crystal, case, theory, remark, lower bound on the base-10 logarithm of the uptake rate on Cu(111) relative to SiO2 at 150 °C, lower bound on the base-10 logarithm of the uptake rate on Cu(111) relative to SiO2 at 250 °C, lower bound on the base-10 logarithm of the uptake rate on Cu(111) relative to SiO2 at 350 °C, upper limit of log10 of the uptake rate on Cu(111) over that on SiO2 at 150 °C, upper limit of log10 of the uptake rate on Cu(111) over that on SiO2 at 250 °C, upper limit of log10 of the uptake rate on Cu(111) over that on SiO2 at 350 °C
bare Cu(111) surface relative to amorphous SiO2 with 4.1 OH nm⁻², "initial uptake of methoxo(methyl)bis(methylcyclopentadienyl)hafnium after the inhibitor trimethoxy(propyl)silane (100 Pa; a layer with a one-molecule gap in each cell wherever it stays), precursor partial pressure 10 Pa", transition-state theory on r2SCAN+rVV10 (no better than guessing on published processes), "this method missed its lab check on sticking probabilities; first steps on ideal surfaces, not a film's selectivity; one patch of a glass that a learned potential made; the limits are for a further step that takes 1 s or no time; the reference surface relaxed to a lower form; the slab has a lower form; this approach missed its lab check on selectivity; uptake on Cu(111) may be too high", -5.2, -5.1, -4.3, 0.0, -0.1, 0.0